{"formula": "bare p(2x2) Si(100) slab with buckled Si–Si dimers", "case": "band of the C-H stretch of CH3 bonded to N (one mode per cell) at the reacting site after the step Hf(NEtMe)4 → Hf(NEtMe)3* + NEtMe*, 1.2 nm² cell", "xc": "r2SCAN+rVV10", "remark": "the product may have lower forms", "harmonic wavenumber [cm-1]": 2990, "anharmonic wavenumber (Morse estimate) [cm-1]": 2857, "harmonic wavenumber with D in place of H [cm-1]": 2211}
{"formula": "amorphous SiO2 with 4.1 OH/nm²", "case": "band of the torsion of OH bonded to Si (one mode per cell) at the reacting site before the step O-H* + O-Hf(C5H5)(NMe2)2* → (O)2Hf(C5H5)(NMe2)* + HNMe2 (earlier: HfCp(NMe2)3 binds at O-H and loses NMe2 as HNMe2), 1.5 nm² cell", "xc": "DFT-PBEsol", "remark": "such values missed their lab check in r2SCAN+rVV10; one small patch, and a learned potential made the glass", "harmonic wavenumber [cm-1]": 921}
{"formula": "β-Si3N4", "case": "B_Si, charge 0, Cs symmetry, local vibrational mode: the highest of 2, in a phonon gap", "xc": "HSE06 at r2SCAN's lattice", "remark": "its lab check passed, but had no case like this", "harmonic wavenumber (84-site cell, one k-point) [cm-1]": 845}
{"formula": "hydroxylated monoclinic HfO2(-111) with terminal and bridging OH densities of 2.3 and 2.3 nm⁻² respectively", "case": "band of the O-H stretch of hydrogen-bonded OH bonded to two Hf (2 modes per cell) at the reacting site before the step O-H* + WF6 → O-WF5* + HF, 1.3 nm² cell", "xc": "r2SCAN+rVV10", "remark": "such values missed their lab check in r2SCAN+rVV10", "harmonic wavenumber (intensity-weighted mean) [cm-1]": 3110, "harmonic wavenumber with D in place of H [cm-1]": 2269}